Within RPBE, the (010) facet of YMoC₂ (space group #62) (slab: large) is found to have an E_ads of CO (RPBE) of -2.687 eV.

Within r2SCAN, Rh₃₄SiS₃₀ (space group #221) (nonmagnetic calculation) is found to have a ρ of 7.48 g/cc, an E_coh of 4.82 eV atom⁻¹ and a density of states at the Fermi level of 0.434 per eV per atom.

The (112) facet of alpha-ZnP₂ was studied in r2SCAN, where its surface energy per unit area equals 0.86 J/m².

Within r2SCAN, CuCdAlTe₃ (space group #8) is found to have a ρ of 5.45 g/cc, an energy relative to the most stable decomposition products of 17 meV atom⁻¹ and an E_coh of 3.02 eV atom⁻¹.

The (121) facet of Ho₂AlSi₂ (space group #71) was studied in r2SCAN, where its adsorption energy of the undissociated N₂ molecule with the r²SCAN meta-GGA equals -0.75 eV.

Within r2SCAN+rVV10, PSBr (space group #14) is found to have a calculated electronic band gap of 2.47 eV.

Within r2SCAN, the (310) surface of Ti3NbO (space group Pm-3m) is found to have a surface energy per unit area of 2.16 J/m².

Cs₈Au₈RuI₁₅Br₈ (space group #1) was studied in r2SCAN+rVV10, where its ρ equals 5.74 g/cc, its energy relative to the most stable decomposition products equals 89 meV atom⁻¹, its E_coh equals 2.74 eV atom⁻¹ and its density of states at the Fermi level equals 0.13 per eV per atom.